Simulation summary

1. one CH4 molecule on free-standing graphene with a six-atom hole (one ring) whose 6 rim atoms are replaced by O: HSE06-D3(BJ) on r2SCAN+rVV10 geometries (remark: r2SCAN+rVV10 missed its lab check on the few such cases measured; partly strain, at r2SCAN+rVV10's lattice constant) energy relative to the free gas (at the transition state for passing through) 0.75 eV, barrier to pass through the sheet from its physisorption well 0.90 eV
2. one CO molecule on free-standing monolayer h-BN with a six-atom hole (one ring) whose 6 rim atoms each carry one H: RPBE-D3(0) on r2SCAN+rVV10 geometries (remark: r2SCAN+rVV10 missed its lab check on the few such cases measured; partly strain, at r2SCAN+rVV10's lattice constant) energy relative to the free gas (at the transition state for passing through) 1.07 eV, barrier to pass through the sheet from its deepest physisorption well 1.21 eV
3. one H2 molecule on free-standing monolayer 1H-WSe2 with two Se vacancies, one in each face and as close as they can be: rev-vdW-DF2 on r2SCAN+rVV10 geometries (remark: r2SCAN+rVV10 missed its lab check on the few such cases measured; one such state, which may not be the lowest) energy relative to the free gas (dissociated and chemisorbed) -0.33 eV